- Bi<sub>2</sub>Te<sub>2</sub>Se/HfSSe van der Waals heterostructure: HSE06 with r²SCAN's spin-orbit shift calculated band gap of HfSSe 1.41 eV
- monolayer α-In2Se3 (tetrahedral In down) on HfSiS: r²SCAN+rVV10 work of separation without relaxation 0.292 J m-2, out-of-plane spacing between the 2D layer and the electrode 3.12 Å, work function Φ of the contact 4.71 eV, vacuum-level shift ΔE<sub>vac</sub> upon sheet adsorption 1.28 eV
- Ni(110)/Cu<sub>2</sub>CdSiTe<sub>4</sub>(110) interface: r²SCAN+rVV10 shortest nearest-neighbor distance across the interface 2.22 Å, interface dipole Δ -0.598 eV
- Pnma SrCaSn(001) on P63mc BeO(10-10): r²SCAN+rVV10 separation work 0.998 J m-2, shortest nearest-neighbor distance across the interface 2.51 Å, interface dipole Δ -0.201 eV
- WSi<sub>2</sub>(001)/Pb<sub>2</sub>OClF(010): r²SCAN+rVV10 with HSE06 band edges (remark: this method failed a lab check: a barrier's change between two metals on one substrate) n-type SBH 0.799 eV, p-type SBH 2.54 eV
- P42/mnm MoO2(101) on R-3c InBO3(10-11), fit 2: r²SCAN+rVV10 (remark: this method failed a lab check: work of separation) separation work 1.64 J m-2
- amorphous BScO3 on 4H-SiC: r²SCAN with hybrid band edges (remark: a learned potential made the glass) valence band lineup (4H-SiC measured from BScO<sub>3</sub>) 2.80 eV
- Zr<sub>3</sub>AlN(010)/TlI(010) interface: r²SCAN+rVV10 shortest nearest-neighbor distance across the interface 2.96 Å, interface dipole Δ 0.170 eV
- P63/mmc Zr(0001) on F-43m AlAs(110): r²SCAN+rVV10 shortest nearest-neighbor distance across the interface 2.63 Å, interface dipole Δ -0.0393 eV
- SrN<sub>2</sub>O<sub>6</sub>(110)/hexagonal CdSe(11-20) interface: r²SCAN+rVV10 separation work 0.284 J m-2, shortest nearest-neighbor distance across the interface 2.55 Å, interface dipole Δ -0.293 eV
- Os(0001) in contact with Hf-terminated SrHfO<sub>3</sub>(101) (orthorhombic perovskite type): r²SCAN+rVV10 (remark: this method failed a lab check: a work of adhesion's change between two substrates) ideal work of separation (W<sub>sep</sub>) 1.56 J m-2, adhesion energy W<sub>ad</sub> (capped at twice the metal's surface energy) 1.56 J m-2, wetting angle 125 deg
- ordered Mn<sub>3</sub>Ge<sub>0.5</sub>Si<sub>0.5</sub> [P-6m2]: r²SCAN cell volume per atom 13.1 Å3/atom
- Sc<sub>7</sub>Si<sub>2</sub>Te<sub>2</sub> [Imm2]: r²SCAN cell volume per atom 22.2 Å3/atom
- monolayer WS2 on Co(0001): r²SCAN+rVV10 work of separation without relaxation 1.10 J m-2, out-of-plane spacing between the 2D layer and the electrode 2.26 Å, work function Φ of the contact 5.19 eV, vacuum-level shift ΔE<sub>vac</sub> upon sheet adsorption -0.635 eV
- PtAs<sub>2</sub>(110)/CuInSe<sub>2</sub>(110) interface: r²SCAN+rVV10 separation work 1.23 J m-2, shortest nearest-neighbor distance across the interface 2.36 Å, interface dipole Δ -0.0427 eV
- VFeSb(110)/TaON(111) junction: r²SCAN+rVV10 with HSE06 band edges valence band lineup (VFeSb measured from TaON) 1.71 eV, conduction band lineup (VFeSb measured from TaON) 0.0807 eV
- Zr<sub>2</sub>Ni<sub>2</sub>Si<sub>3</sub> [Cmcm]: r²SCAN ρ 6.22 g cm⁻³, decomposition energy ΔE<sub>d</sub> (compound minus competing phases) 48 meV per atom, cohesion energy 5.79 eV/atom, electronic density of states at the Fermi level N(E<sub>F</sub>) 0.36 per eV per atom
- Mg(0001)/YPd<sub>3</sub>(111) interface: r²SCAN+rVV10 separation work 2.47 J m-2, shortest nearest-neighbor distance across the interface 2.54 Å, interfacial contact potential -0.248 eV
- junction between GaAsP (P content 68.75%) and AlGaAs (Al content 25%), pseudomorphic on GaAs(001): HSE06+SOC conduction band lineup (Al<sub>0.25</sub>Ga<sub>0.75</sub>As measured from GaAs<sub>0.3125</sub>P<sub>0.6875</sub>) -0.000374 eV, valence band lineup (GaAs<sub>0.3125</sub>P<sub>0.6875</sub> measured from Al<sub>0.25</sub>Ga<sub>0.75</sub>As) -0.0326 eV, calculated band gap of GaAs<sub>0.3125</sub>P<sub>0.6875</sub> 1.66 eV, calculated band gap of Al<sub>0.25</sub>Ga<sub>0.75</sub>As 1.62 eV
- LaSe(100)/AlF<sub>3</sub>(01-12) interface: r²SCAN+rVV10 (remark: this method failed a lab check: work of separation) separation work 0.631 J m-2
- junction between In<sub>0.375</sub>Ga<sub>0.625</sub>As<sub>0.625</sub>P<sub>0.375</sub> and Al<sub>0.0625</sub>Ga<sub>0.9375</sub>As<sub>0.3125</sub>P<sub>0.6875</sub>, pseudomorphic on GaAs(001): HSE06+SOC conduction band lineup (Al<sub>0.0625</sub>Ga<sub>0.9375</sub>As<sub>0.3125</sub>P<sub>0.6875</sub> measured from In<sub>0.375</sub>Ga<sub>0.625</sub>As<sub>0.625</sub>P<sub>0.375</sub>) 0.280 eV, valence band lineup (In<sub>0.375</sub>Ga<sub>0.625</sub>As<sub>0.625</sub>P<sub>0.375</sub> measured from Al<sub>0.0625</sub>Ga<sub>0.9375</sub>As<sub>0.3125</sub>P<sub>0.6875</sub>) 0.150 eV, calculated band gap of In<sub>0.375</sub>Ga<sub>0.625</sub>As<sub>0.625</sub>P<sub>0.375</sub> 1.25 eV, calculated band gap of Al<sub>0.0625</sub>Ga<sub>0.9375</sub>As<sub>0.3125</sub>P<sub>0.6875</sub> 1.68 eV
- Pm-3m TiTc(111) on P-6m2 WC(11-20), fit 4: r²SCAN+rVV10 separation work 5.17 J m-2, shortest nearest-neighbor distance across the interface 1.97 Å, interfacial contact potential -0.545 eV
- RuB<sub>2</sub>(001)/ScVO<sub>4</sub>(101) interface: r²SCAN+rVV10 shortest nearest-neighbor distance across the interface 2.12 Å, interface dipole Δ 0.0708 eV
- WS<sub>2</sub>(0001)/rhombohedral InSe(0001) interface: r²SCAN+rVV10 separation work 0.262 J m-2, shortest nearest-neighbor distance across the interface 3.40 Å, interface dipole Δ -0.0307 eV